TiW3Si8 (Immm, no. 71) was studied in PET-OMat-S (machine-learned potential), where its shear modulus (VRH average) equals 143.4 GPa and its polycrystalline Young's modulus (Hill) equals 345.7 GPa.
CuCo (C2/m, no. 12) was studied in LDA, where its D(E) averaged from about 0.2 eV below to about 0.2 eV above EF equals 0.838 states/eV per atom, its average vF equals 3.113 10⁵ m/s, its spin polarization ratio near the Fermi energy equals -61.62 % and its maximum site-projected spin moment equals 1.590 μB.
Within GW (G0W0@PBE), rutile TiO2 (P42/mnm) (+4.5% uniaxial strain along [110]) is found to have a calculated E_gap of 3.26 eV. Experimentally, unstrained TiO2 (rutile, P42/mnm) has a band gap of 3.0 eV.
CoCu2MgO4 (Pm, no. 6) was studied in SevenNet-l3i5 (machine-learned potential), where its bulk elastic modulus equals 88 GPa.